r2SCAN gives ErAu$_3$Al$_7$ (R-3c) a highest phonon frequency ω$_{max}$ of 373 cm^-1, a mean phonon frequency of 201 cm^-1, a T$_D$ derived from the average phonon frequency of 385 K, a maximum phonon gap of 21 cm^-1, a vibrational energy at 0 K of 37.4 meV atom⁻¹ and a c$_v$ at 298 K of 0.264 J g⁻¹ K⁻¹. r2SCAN gives Ba$_2$SrRhO$_6$ (C2/m) a highest phonon frequency ω$_{max}$ of 713 cm^-1, a mean phonon frequency of 274 cm^-1, a T$_D$ derived from the average phonon frequency of 526 K, a maximum phonon gap of 66 cm^-1, a vibrational energy at 0 K of 50.9 meV atom⁻¹ and a c$_v$ at 298 K of 0.371 J g⁻¹ K⁻¹.